DFT results

Compound & Symmetry & Case & Method & Result \\
\hline
Ti4Hf2CN & P-3m1 & - & PET-OMat-S (machine-learned potential) & frequency of the lowest Γ-point optical mode (negative values denote imaginary frequencies) 29.21 1/cm \\
wurtzite SiGe & P63mc & - & SevenNet-l3i5 (machine-learned potential) & bulk modulus K 72 GPa \\
zinc blende BP & - & (001) biaxial strain, ε∥ = +2.4%, ε⊥ = 0 & PET-MAD-S 1.6 (machine-learned potential) & E(ε) − E(0) 16.63 meV per atom; average in-plane normal stress (+ tensile, − compressive) 9.138 GPa \\
SnGeSe4 & P-3m1 & +4.5% shear strain between [0001] and [1-100] & r²SCAN+rVV10 & calculated bandgap 0.00 eV \\